Calculations on Ta2OsIrSi2 [Pmc2_1, orthorhombic] with r2SCAN, with independent particles yield an extinction coefficient κ of the film at a wavelength of 193 nm of 2.21, a refractive index n of the film at 193 nm of 2.36 and an absorber thickness for OD = 3 at λ = 193 nm of 47 nm.
Calculations on Y2Ir3Cu [P4_332, cubic] with r2SCAN, with independent particles yield an extinction coefficient κ of the film at a wavelength of 193 nm of 2.00, a refractive index n of the film at 193 nm of 1.60 and an absorber thickness for OD = 3 at λ = 193 nm of 54 nm.
Calculations on Cu2MgTe2 [R-3m, rhombohedral] with r2SCAN with the gap of HSE06, with independent particles yield an extinction coefficient κ of the film at a wavelength of 193 nm of 2.29 and a refractive index n of the film at 193 nm of 2.28.
With r2SCAN, with independent particles, we obtain for La4IrO7 [C2/m, monoclinic] an extinction coefficient κ of the film at a wavelength of 193 nm of 1.05, a refractive index n of the film at 193 nm of 2.59 and an absorber thickness for OD = 3 at λ = 193 nm of 97 nm.
With r2SCAN with the gap of HSE06, with independent particles, we obtain for Ni2FeO3 [Immm, orthorhombic] an extinction coefficient κ of the film at a wavelength of 193 nm of 1.53 and a refractive index n of the film at 193 nm of 1.72.
With r2SCAN with the gap of HSE06, with independent particles, we obtain for Ni2CrWO8 [Pmma] an extinction coefficient κ of the film at a wavelength of 193 nm of 1.06 and a refractive index n of the film at 193 nm of 2.22.
Calculations on Cu2TiO4 [I4_1/a, tetragonal] with r2SCAN+U with the gap of HSE06, with independent particles yield an extinction coefficient κ of the film at a wavelength of 193 nm of 1.66 and a refractive index n of the film at 193 nm of 2.42.
With r2SCAN with the gap of HSE06, with independent particles, we obtain for Cs2SnI6 [Fm-3m, cubic] an extinction coefficient κ of the film at a wavelength of 193 nm of 0.96 and a refractive index n of the film at 193 nm of 2.23.
With r2SCAN with the gap of HSE06, with independent particles, we obtain for Ca2Al3C4 [R-3m, rhombohedral] an extinction coefficient κ of the film at a wavelength of 193 nm of 1.49 and a refractive index n of the film at 193 nm of 2.60.
With r2SCAN with the gap of HSE06, with independent particles, we obtain for CaY4ReIr2AlH24 [R3m, rhombohedral] an extinction coefficient κ of the film at a wavelength of 193 nm of 1.26 and a refractive index n of the film at 193 nm of 2.55.
Calculations on Ta9Nb4O10 [P4/mmm, tetragonal] with r2SCAN, with independent particles yield an extinction coefficient κ of the film at a wavelength of 193 nm of 2.00, a refractive index n of the film at 193 nm of 1.73 and an absorber thickness for OD = 3 at λ = 193 nm of 54 nm.
Calculations on CaHf3C2N2 [R-3m, rhombohedral] with r2SCAN, with independent particles yield an extinction coefficient κ of the film at a wavelength of 193 nm of 1.40 and a refractive index n of the film at 193 nm of 2.39.
Calculations on SiSeS [C2/m] with r2SCAN with the gap of HSE06, with independent particles yield an extinction coefficient κ of the film at a wavelength of 193 nm of 1.06 and a refractive index n of the film at 193 nm of 2.74.
Calculations on Cs4PrDy2BiSeS7 [Cm, monoclinic] with r2SCAN with the gap of HSE06, with independent particles yield an extinction coefficient κ of the film at a wavelength of 193 nm of 1.17 and a refractive index n of the film at 193 nm of 2.21.
With r2SCAN+rVV10 with the gap of HSE06, with independent particles, we obtain for Ca3GeSe4 [R-3m, rhombohedral] an extinction coefficient κ of the film at a wavelength of 193 nm of 1.82 and a refractive index n of the film at 193 nm of 1.39.
Calculations on TaCo4Ga3 [P4/mmm, tetragonal] with r2SCAN, with independent particles yield an extinction coefficient κ of the film at a wavelength of 193 nm of 2.32, a refractive index n of the film at 193 nm of 1.97 and an absorber thickness for OD = 3 at λ = 193 nm of 45 nm.
Calculations on CoN [F-43m, cubic] with r2SCAN+rVV10, with independent particles yield an extinction coefficient κ of the film at a wavelength of 193 nm of 1.48 and a refractive index n of the film at 193 nm of 1.17.
With r2SCAN with the gap of HSE06, with independent particles, we obtain for CoFe2TeSe2 [Pmmn] an extinction coefficient κ of the film at a wavelength of 193 nm of 1.18 and a refractive index n of the film at 193 nm of 2.18.
With r2SCAN with the gap of HSE06, with independent particles, we obtain for Ba3Ga2N4 [Pnna, orthorhombic] an extinction coefficient κ of the film at a wavelength of 193 nm of 1.65 and a refractive index n of the film at 193 nm of 2.04.
With r2SCAN, with independent particles, we obtain for Mn5Sn7 [I4mm] an extinction coefficient κ of the film at a wavelength of 193 nm of 2.24, a refractive index n of the film at 193 nm of 0.95 and an absorber thickness for OD = 3 at λ = 193 nm of 50 nm.
Calculations on DyMg3Ni8 [R3m, rhombohedral] with r2SCAN, with independent particles yield an extinction coefficient κ of the film at a wavelength of 193 nm of 1.88 and a refractive index n of the film at 193 nm of 0.98.
With r2SCAN+rVV10, with independent particles, we obtain for ThPtBi [F-43m] an extinction coefficient κ of the film at a wavelength of 193 nm of 2.23, a refractive index n of the film at 193 nm of 1.59 and an absorber thickness for OD = 3 at λ = 193 nm of 48 nm.
Calculations on Ca3Pd2O6 [C2/c] with r2SCAN with the gap of HSE06, with independent particles yield an extinction coefficient κ of the film at a wavelength of 193 nm of 1.06 and a refractive index n of the film at 193 nm of 2.26.
With r2SCAN with the gap of HSE06, with independent particles, we obtain for YAg3OBr3Cl [P4/nmm, tetragonal] an extinction coefficient κ of the film at a wavelength of 193 nm of 1.09 and a refractive index n of the film at 193 nm of 2.28.